Simulation summary

crystal & functional & remark & result \\
\hline
surface reaction CH$_{3}$CH(CH$_{3}$)OH_ads → CH$_{3}$CH(CH$_{2}$)OH_ads + H_ads on single-crystal Ru(0001) & harmonic transition-state theory on rev-vdW-DF2 & this method missed its lab check on barriers & log10 of the forward rate constant in s⁻¹ (200 °C) 7.2; log10 of the forward rate constant in s⁻¹ (300 °C) 8.1; log10 of the forward rate constant in s⁻¹ (400 °C) 8.7; log10 of the backward rate constant in s⁻¹ (300 °C, per site at unit coverages) 5.9; log10 of the reaction probability per collision from the gas (300 °C) -0.9 \\
the reaction CH2CHC(O)CCHC* → CHCHC(O)CCHC* + H* on Mo(110) & harmonic transition-state theory on rev-vdW-DF2 & this method missed its lab check on barriers & log10 of the forward rate constant in s⁻¹ (200 °C) 8.9; log10 of the forward rate constant in s⁻¹ (300 °C) 9.7; log10 of the forward rate constant in s⁻¹ (400 °C) 10.2; log10 of the backward rate constant in s⁻¹ (300 °C, per site at unit coverages) 3.9 \\